DFT results

scalar-relativistic Hartree-Fock predicts that an isolated pair of neutral Ni and I atoms (lowest electronic state found, classical scattering by the repulsive part of the potential, by centre-of-mass energy) (remark: not checked against measurements) has a σm at 100 eV of 4.44 Å², a σm at 300 eV of 2.82 Å², a σm at 1000 eV of 1.55 Å² and a σm at 3000 eV of 0.819 Å².
scalar-relativistic PBE0 gives a free pair of neutral gold and thallium atoms (energies in the center-of-mass system, classical scattering by the repulsive branch of the lowest state identified) (remark: not checked against measurements) a σm at 100 eV of 6.20 Å², a σm at 300 eV of 4.11 Å², a σm at 1000 eV of 2.42 Å² and a σm at 3000 eV of 1.39 Å².
scalar-relativistic r2SCAN predicts that an isolated pair of neutral I and Xe atoms (lowest electronic state found, classical scattering by the repulsive part of the potential, by centre-of-mass energy) (remark: not checked against measurements) has a σm at 100 eV of 6.63 Å², a σm at 300 eV of 4.04 Å², a σm at 1000 eV of 2.20 Å² and a σm at 3000 eV of 1.15 Å².
scalar-relativistic PBE0 gives a free pair of neutral boron and chromium atoms (energies in the center-of-mass system, classical scattering by the repulsive branch of the lowest state identified) (remark: not checked against measurements) a σm at 100 eV of 1.78 Å², a σm at 300 eV of 1.00 Å², a σm at 1000 eV of 0.426 Å² and a σm at 3000 eV of 0.169 Å².
scalar-relativistic MP2 predicts that a free pair of neutral rhenium and gold atoms (energies in the center-of-mass system, classical scattering by the repulsive branch of the lowest state identified) (remark: not checked against measurements; less sure, as one determinant describes the pair poorly) has a σm at 100 eV of 5.54 Å² and a σm at 300 eV of 3.72 Å².
scalar-relativistic Hartree-Fock gives an isolated pair of neutral Mn and In atoms (lowest electronic state found, classical scattering by the repulsive part of the potential, by centre-of-mass energy) (remark: not checked against measurements) a σm at 100 eV of 4.60 Å², a σm at 300 eV of 2.74 Å², a σm at 1000 eV of 1.43 Å² and a σm at 3000 eV of 0.763 Å².
scalar-relativistic PBE0 predicts that an isolated pair of neutral Zn and Ir atoms (lowest electronic state found, classical scattering by the repulsive part of the potential, by centre-of-mass energy) (remark: not checked against measurements) has a σm at 100 eV of 4.44 Å², a σm at 300 eV of 2.86 Å², a σm at 1000 eV of 1.64 Å² and a σm at 3000 eV of 0.929 Å².
scalar-relativistic ωB97M-V gives a free pair of neutral rhodium and rhenium atoms (energies in the center-of-mass system, classical scattering by the repulsive branch of the lowest state identified) (remark: not checked against measurements) a σm at 100 eV of 4.80 Å², a σm at 300 eV of 3.28 Å², a σm at 1000 eV of 1.97 Å² and a σm at 3000 eV of 1.12 Å².
scalar-relativistic ωB97M-V predicts that a free pair of neutral vanadium and ruthenium atoms (energies in the center-of-mass system, classical scattering by the repulsive branch of the lowest state identified) (remark: not checked against measurements) has a σm at 100 eV of 3.54 Å², a σm at 300 eV of 2.33 Å², a σm at 1000 eV of 1.34 Å² and a σm at 3000 eV of 0.697 Å².
scalar-relativistic CCSD(T) gives a free pair of neutral lithium and tellurium atoms (energies in the center-of-mass system, classical scattering by the repulsive branch of the lowest state identified) (remark: not checked against measurements) a σm at 100 eV of 2.27 Å², a σm at 300 eV of 1.20 Å², a σm at 1000 eV of 0.502 Å² and a σm at 3000 eV of 0.200 Å².
scalar-relativistic CCSD(T) gives a free pair of neutral magnesium and potassium atoms (energies in the center-of-mass system, classical scattering by the repulsive branch of the lowest state identified) (remark: not checked against measurements) a σm at 100 eV of 3.23 Å², a σm at 300 eV of 1.61 Å², a σm at 1000 eV of 0.717 Å² and a σm at 3000 eV of 0.297 Å².
scalar-relativistic CCSD(T) predicts that a free pair of neutral carbon and argon atoms (energies in the center-of-mass system, classical scattering by the repulsive branch of the lowest state identified) (remark: not checked against measurements) has a σm at 100 eV of 2.07 Å², a σm at 300 eV of 1.11 Å², a σm at 1000 eV of 0.440 Å² and a σm at 3000 eV of 0.168 Å².
scalar-relativistic ωB97M-V gives a free pair of neutral nitrogen and chromium atoms (energies in the center-of-mass system, classical scattering by the repulsive branch of the lowest state identified) (remark: not checked against measurements) a σm at 100 eV of 1.87 Å², a σm at 300 eV of 1.13 Å², a σm at 1000 eV of 0.535 Å² and a σm at 3000 eV of 0.219 Å².
scalar-relativistic LDA gives an isolated pair of neutral Pd and I atoms (lowest electronic state found, classical scattering by the repulsive part of the potential, by centre-of-mass energy) (remark: not checked against measurements) a σm at 100 eV of 5.28 Å², a σm at 300 eV of 3.51 Å², a σm at 1000 eV of 1.99 Å² and a σm at 3000 eV of 1.08 Å².
scalar-relativistic ωB97M-V predicts that a free pair of neutral aluminum and zirconium atoms (energies in the center-of-mass system, classical scattering by the repulsive branch of the lowest state identified) (remark: not checked against measurements) has a σm at 100 eV of 3.84 Å², a σm at 300 eV of 2.18 Å², a σm at 1000 eV of 1.04 Å² and a σm at 3000 eV of 0.488 Å².
scalar-relativistic PBE0 predicts that a free pair of neutral gallium and niobium atoms (energies in the center-of-mass system, classical scattering by the repulsive branch of the lowest state identified) (remark: not checked against measurements) has a σm at 100 eV of 4.25 Å², a σm at 300 eV of 2.62 Å², a σm at 1000 eV of 1.43 Å² and a σm at 3000 eV of 0.768 Å².
scalar-relativistic Hartree-Fock predicts that an isolated pair of neutral Ti and Se atoms (lowest electronic state found, classical scattering by the repulsive part of the potential, by centre-of-mass energy) (remark: not checked against measurements) has a σm at 100 eV of 4.02 Å², a σm at 300 eV of 2.40 Å², a σm at 1000 eV of 1.18 Å² and a σm at 3000 eV of 0.586 Å².
scalar-relativistic r2SCAN predicts that an isolated pair of neutral Mo and Ag atoms (lowest electronic state found, classical scattering by the repulsive part of the potential, by centre-of-mass energy) (remark: not checked against measurements) has a σm at 100 eV of 4.87 Å², a σm at 300 eV of 3.12 Å², a σm at 1000 eV of 1.81 Å² and a σm at 3000 eV of 0.982 Å².
scalar-relativistic PBE0 predicts that a free pair of neutral neon and cobalt atoms (energies in the center-of-mass system, classical scattering by the repulsive branch of the lowest state identified) (remark: not checked against measurements) has a σm at 100 eV of 2.52 Å², a σm at 300 eV of 1.40 Å², a σm at 1000 eV of 0.667 Å² and a σm at 3000 eV of 0.308 Å².
scalar-relativistic Hartree-Fock gives an isolated pair of neutral H and Bi atoms (lowest electronic state found, classical scattering by the repulsive part of the potential, by centre-of-mass energy) (remark: not checked against measurements) a σm at 100 eV of 1.35 Å², a σm at 300 eV of 0.650 Å², a σm at 1000 eV of 0.251 Å² and a σm at 3000 eV of 0.0907 Å².
scalar-relativistic ωB97M-V gives a free pair of neutral tin and cesium atoms (energies in the center-of-mass system, classical scattering by the repulsive branch of the lowest state identified) (remark: not checked against measurements) a σm at 100 eV of 6.14 Å², a σm at 300 eV of 3.81 Å², a σm at 1000 eV of 2.14 Å² and a σm at 3000 eV of 1.14 Å².
scalar-relativistic ωB97M-V gives a free pair of neutral fluorine and molybdenum atoms (energies in the center-of-mass system, classical scattering by the repulsive branch of the lowest state identified) (remark: not checked against measurements) a σm at 100 eV of 2.67 Å², a σm at 300 eV of 1.64 Å², a σm at 1000 eV of 0.851 Å² and a σm at 3000 eV of 0.389 Å².
scalar-relativistic PBE0 gives a free pair of neutral calcium and hafnium atoms (energies in the center-of-mass system, classical scattering by the repulsive branch of the lowest state identified) (remark: not checked against measurements) a σm at 100 eV of 4.26 Å², a σm at 300 eV of 2.62 Å², a σm at 1000 eV of 1.43 Å² and a σm at 3000 eV of 0.746 Å².
scalar-relativistic PBE0 predicts that an isolated pair of neutral Be and I atoms (lowest electronic state found, classical scattering by the repulsive part of the potential, by centre-of-mass energy) (remark: not checked against measurements; the basis may hold a barely bound electron too tightly) has a σm at 3000 eV of 0.255 Å².